First-principles data

Crystal	Symmetry	Case	Theory	Remark	Result
BaBrI	F-43m	at 2 GPa	DFT (PBEsol)	without LO-TO splitting	ω_max(Γ) 109 cm⁻¹
Co3Pt2Ni3	P4mm	-	PET-OMat-S (machine-learned potential)	-	shear modulus (VRH average) 98.88 GPa; isotropic Young's modulus in the Voigt–Reuss–Hill (VRH) scheme 246.2 GPa; c11 246.1 GPa; c12 121.0 GPa; c13 117.3 GPa; c33 244.3 GPa
CsAlSiO4	P63	-	DFT (PBE)	doubtful	hole effective mass m_h* harmonically averaged over directions 1.728 mₑ
ordered Sr0.5Ca0.5O	P-6m2	-	DFT-LDA	-	ΔH_f -3.27 eV per atom